Computed values

Formula & Symmetry & Functional & Result \\
\hline
Nb2PtSn & P4/mmm, #123 & r²SCAN & average QTAIM atomic volume of Nb 15.2 Å^3; average QTAIM atomic volume of Pt 22.1 Å^3; average QTAIM atomic volume of Sn 18.4 Å^3 \\
CsScAmSe5 & Cmcm, #63 & r2SCAN+rVV10 & average QTAIM atomic volume of Cs 35.5 Å^3; average QTAIM atomic volume of Sc 10.8 Å^3; average QTAIM atomic volume of Am 19.4 Å^3; average QTAIM atomic volume of Se 32.7 Å^3 \\
alpha-manganese orthogermanate & - & r2SCAN+U & average QTAIM atomic volume of Mn 10.4 Å^3; average QTAIM atomic volume of Ge 8.1 Å^3; average QTAIM atomic volume of O 14.2 Å^3 \\
LuPd5As & P4/mmm, #123 & r²SCAN & average QTAIM atomic volume of Lu 12.8 Å^3; average QTAIM atomic volume of Pd 17.7 Å^3; average QTAIM atomic volume of As 14.6 Å^3 \\